{"compound": "TiGeO2", "space_group": "P63/mmc, hexagonal", "method": "r²SCAN+U", "energy of formation [eV per atom]": -2.19}
{"compound": "MnSc2HfSe6", "space_group": "R3", "method": "r²SCAN+rVV10", "energy of formation [eV per atom]": -1.59}
{"compound": "CaNiAu5As3", "space_group": "Pmn21, orthorhombic", "method": "r2SCAN meta-GGA", "energy of formation [eV per atom]": -0.25}
{"compound": "CoSnWO6", "space_group": "P2/c, monoclinic", "method": "r²SCAN+U+rVV10", "energy of formation [eV per atom]": -1.96}
{"compound": "SrNi4Si", "space_group": "P21/m", "method": "r2SCAN meta-GGA", "energy of formation [eV per atom]": -0.29}
{"compound": "MgPd5P4", "space_group": "P4/mbm, tetragonal", "method": "r²SCAN+rVV10", "energy of formation [eV per atom]": -0.49}
{"compound": "Zn4SbAsI2", "space_group": "I-4, tetragonal", "method": "HSE06 hybrid DFT", "energy of formation [eV per atom]": -0.38}
{"compound": "Ru2WO6", "space_group": "P321", "method": "r²SCAN+U", "energy of formation [eV per atom]": -1.46}
{"compound": "MgSe2", "space_group": "R-3m", "method": "r²SCAN+rVV10", "energy of formation [eV per atom]": -0.87}
{"compound": "AlSn2Se5F", "space_group": "C2/m", "method": "r²SCAN+rVV10", "energy of formation [eV per atom]": -1.01}
{"compound": "YFeScCrN4", "space_group": "Imma, orthorhombic", "method": "r2SCAN meta-GGA", "energy of formation [eV per atom]": -1.14}
{"compound": "Pb5O4", "space_group": "P4/n, tetragonal", "method": "r²SCAN+rVV10", "energy of formation [eV per atom]": -0.99}
{"compound": "Hf3S5", "space_group": "P-1, triclinic", "method": "r²SCAN+rVV10", "energy of formation [eV per atom]": -1.79}
{"compound": "Ca4P2Te", "space_group": "I-42d", "method": "r2SCAN meta-GGA", "energy of formation [eV per atom]": -1.50}
{"compound": "orthorhombic dinickel silicide", "observed": "formation enthalpy -33.6 kcal/mol, or -0.486 eV/atom (298 K)", "method": "r2SCAN meta-GGA", "energy of formation [eV per atom]": -0.53}
{"compound": "TaCo", "space_group": "Pm-3m, cubic", "system": "without spin polarization", "method": "r2SCAN meta-GGA", "energy of formation [eV per atom]": 0.08}
{"compound": "Sc2V2O7", "space_group": "Fd-3m, cubic", "method": "r2SCAN meta-GGA", "energy of formation [eV per atom]": -3.13}
{"compound": "Ru2VO6", "space_group": "P21/c, monoclinic", "method": "r²SCAN+U", "energy of formation [eV per atom]": -1.68}
{"compound": "Sr4Y4Mn2Fe3Zr3O24", "space_group": "Cc", "method": "r2SCAN meta-GGA", "energy of formation [eV per atom]": -3.05}
{"compound": "Co2In2Si3", "space_group": "P-3m1, trigonal", "method": "r2SCAN meta-GGA", "energy of formation [eV per atom]": -0.25}
{"compound": "Au5SbS4", "space_group": "P-1, triclinic", "method": "r²SCAN+rVV10", "energy of formation [eV per atom]": -0.12}
{"compound": "FeCo3Ni3B3", "space_group": "P63mc, hexagonal", "method": "r2SCAN meta-GGA", "energy of formation [eV per atom]": -0.18}
{"compound": "magnesium dimolybdate", "space_group": "C2, monoclinic", "method": "r2SCAN meta-GGA", "energy of formation [eV per atom]": -2.30}
{"compound": "Co4Ni8CuZn3", "space_group": "Pm-3m, cubic", "method": "r2SCAN meta-GGA", "energy of formation [eV per atom]": -0.01}
{"compound": "InNbTe3", "space_group": "P-1", "method": "r²SCAN+rVV10", "energy of formation [eV per atom]": -0.37}
{"compound": "In2MoO3", "space_group": "P3, trigonal", "method": "r2SCAN meta-GGA", "energy of formation [eV per atom]": -1.53}
{"compound": "FeRhGa2", "space_group": "Fm-3m, cubic", "method": "DFT (PBEsol)", "energy of formation [eV per atom]": -0.39}
{"compound": "AlTiSe3", "space_group": "Cmc21, orthorhombic", "method": "r²SCAN+rVV10", "energy of formation [eV per atom]": -1.14}
{"compound": "Na4SrLa3Ta2V6O24", "space_group": "P1, triclinic", "method": "r2SCAN meta-GGA", "energy of formation [eV per atom]": -2.97}
{"compound": "RaNdAgTe3", "space_group": "Cmcm, orthorhombic", "method": "r²SCAN+rVV10", "energy of formation [eV per atom]": -1.48}
{"compound": "GeSb2Po2Se2", "space_group": "R-3m, rhombohedral", "method": "r²SCAN+D4", "energy of formation [eV per atom]": -0.13}
{"compound": "YGaO2", "space_group": "P3m1, trigonal", "method": "r2SCAN meta-GGA", "energy of formation [eV per atom]": -2.79}